Computed values

We ran r²SCAN+rVV10 on HCl on a Si(100)-(2×1) slab whose dimer atoms each carry one H (molecular adsorption, coverage 0.85 nm⁻²) and found that its surface preparation energy (distortion to the adsorption geometry) is 0.01 eV, its adsorbate distortion energy is 0.00 eV, its adsorbate-surface interaction energy relative to the deformed fragments is -0.18 eV, its nonlocal dispersion component of E<sub>ads</sub> is -0.11 eV, its change in vibrational zero-point energy (ZPE) due to adsorption is 0.03 eV and its highest harmonic vibrational frequency of the adsorbate is 2787 1/cm.
When ZnMe2 adsorbed on hydroxylated α-Al2O3(0001), with 15.3 bridging OH per nm² (molecular adsorption, coverage 0.73 nm⁻²) is calculated with r²SCAN+rVV10, the surface preparation energy (distortion to the adsorption geometry) is 0.11 eV, the adsorbate distortion energy is 0.49 eV, the adsorbate-surface interaction energy relative to the deformed fragments is -1.38 eV and the nonlocal dispersion component of E<sub>ads</sub> is -0.30 eV.
When MeSO3H adsorbed on amorphous SiO2 with 4.1 OH per nm² (coverage 0.69 per nm², intact) is calculated with r²SCAN+rVV10 (remark: distant slab atoms move, so it may depend on the cell's size; one small patch, and a learned potential made the glass; the surface is metastable, as it has a lower form), the surface preparation energy (distortion to the adsorption geometry) is 0.28 eV, the adsorbate distortion energy is 0.16 eV, the adsorbate-surface interaction energy relative to the deformed fragments is -1.64 eV and the nonlocal dispersion component of E<sub>ads</sub> is -0.39 eV.
We ran r²SCAN+rVV10 on (3-aminopropyl)triethoxysilane adsorbed on hydroxylated monoclinic HfO2(-111), with 2.3 terminal OH and 2.3 bridging OH per nm² (molecular adsorption, coverage 0.76 nm⁻²) (remark: partly dissociated, with a bond stretched by over 18%; a bond of the surface opens) and found that its surface preparation energy (distortion to the adsorption geometry) is 1.86 eV, its adsorbate distortion energy is 4.24 eV, its adsorbate-surface interaction energy relative to the deformed fragments is -8.93 eV and its nonlocal dispersion component of E<sub>ads</sub> is -1.05 eV.
When O2 adsorbed on TiN(111), with a full layer of O in the places of the next N, and H on one O in three (coverage 1.08 per nm², intact) is calculated with r²SCAN+rVV10 (remark: an idealized termination; at best metastable, as a reacted form is lower in r2SCAN+rVV10; a bond of the surface opens), the surface preparation energy (distortion to the adsorption geometry) is 3.25 eV, the adsorbate distortion energy is 1.42 eV, the adsorbate-surface interaction energy relative to the deformed fragments is -7.04 eV, the nonlocal dispersion component of E<sub>ads</sub> is 0.01 eV, the change in vibrational zero-point energy (ZPE) due to adsorption is 0.05 eV and the highest harmonic vibrational frequency of the adsorbate is 959 1/cm.
We ran r²SCAN+rVV10 on H<sub>2</sub>S on the bare ruthenium (10-10) surface (molecular adsorption, coverage 1.09 nm⁻²) (remark: at best metastable, as a reacted form is lower in r2SCAN+rVV10) and found that its surface preparation energy (distortion to the adsorption geometry) is 0.04 eV, its adsorbate distortion energy is 0.02 eV, its adsorbate-surface interaction energy relative to the deformed fragments is -1.69 eV, its nonlocal dispersion component of E<sub>ads</sub> is -0.25 eV, its change in vibrational zero-point energy (ZPE) due to adsorption is 0.09 eV and its highest harmonic vibrational frequency of the adsorbate is 2485 1/cm.